| Crystal | System | Method | Remark | Result |
|---|---|---|---|---|
| pristine W(110) slab | band of the bend of CH bonded to two C and two W (mixed with the bend of CH bonded to two C and W; the 5th highest in wavenumber of 5 such; one mode per cell) at the reacting site after the step RuCp2 → Ru(C5H5)* + C5H5*, supercell cross-section 1.1 nm² | r2SCAN+rVV10 | not checked against measurements; the product may have lower forms | out-of-plane IR intensity per cell 0.0 km/mol |
| an extra Na atom in amorphous TiN | relaxed from the largest voids, mean over sites | RPBE on r2SCAN geometries | the same calculation in r2SCAN missed its lab check; a learned potential made the glass; the glass settled further at some sites; an estimate, as the glass settled further at some sites; single hops understate the barrier to diffusion | solution energy at the saddle point of the lowest-barrier hop, relative to bulk Na 3.06 eV |
| gas-phase protolysis Sc(acac)3 + HCl → Sc(acac)2Cl + Hacac | Hacac: acetylacetone (enol), acac: acetylacetonate | transition-state theory with Eckart tunneling on PW6B95-D3(BJ)//ωB97X-D3(BJ) | the same calculation in ωB97M-V missed its lab check on rates | log10 rate constant (cm3 molecule-1 s-1, 100 °C, high-P limit) -15.1; log10 rate constant (cm3 molecule-1 s-1, 200 °C, high-P limit) -14.9; log10 rate constant (cm3 molecule-1 s-1, 300 °C, high-P limit) -14.8; log10 rate constant (cm3 molecule-1 s-1, 400 °C, high-P limit) -14.6 |
| amorphous Ru36Al24O40 | melt-quenched | r2SCAN on PBEsol geometries | its elements have begun to separate, so it may depend on the cell's size; a learned potential made the glass | density of states at the Fermi energy N(E_F) 0.39 states/(eV atom) |
| substitutional Se replacing the dangling-bond N of the Ga3 back-bonded site near a SiO₂–polar Al₀.₂₅Ga₀.₇₅N interface | in the Al₀.₂₅Ga₀.₇₅N, 1.1 Å away from interface 2 with SiO₂, nitrogen face (0001̄) | HISS | one site in one model; not checked against measurements | passivation reaction energy (negative if exothermic) exchanging atoms with trigonal Se and N2 molecules (Fermi level at mid-gap of Al0.25Ga0.75N) 0.13 eV |
| amorphous ternary oxide containing gallium and zinc in a mole ratio of 1 to 1 | O atom (bonded to 2 Ga and 1 Zn; 2.36 Å from the defect) at an O vacancy holding two H (charge +2; as one H on metal and a hydroxyl; the missing O was bonded to 2 Ga and 1 Zn; nearest metals Ga at 1.7 Å, Ga at 1.9 Å, Zn at 2.3 Å, Zn at 2.7 Å and Ga at 3.4 Å) | LAK on r2SCAN geometries | such values missed their lab check; a learned potential made the glass | C_Q(¹⁷O) 4.27 MHz |
| reaction Ir(MeCp)(cod)* + O* → Ir(cyclo[CCH2CH2CHCHCH2CH2CH])(MeCp)* + OH* on Ir(211) precovered with 7.7 O per nm² | 1.82 nm² cell, cod: 1,5-cyclooctadiene | rev-vdW-DF2 | this method missed its lab check on clean surfaces' barriers; an adsorbed state may be short-lived | activation barrier with respect to the separately adsorbed reactants 1.43 eV |
| MoO₂Br₂* dissociation into MoOBr₂* and O* on the Si-terminated (112) surface of tetragonal MoSi₂ with 6.5 preadsorbed Br atoms per nm² | cell cross-section 1.24 nm^2 | optB88-vdW//rev-vdW-DF2 | the same calculation in rev-vdW-DF2 missed its lab check on clean surfaces' barriers; the layer has a lower arrangement that the search missed; the saddle has no imaginary mode on a rigid slab; the surface itself rearranges | transition-state energy referenced to the vapor-phase reactant -0.90 eV; change in transition-state energy from the clean surface, with both energies relative to the gas 1.83 eV |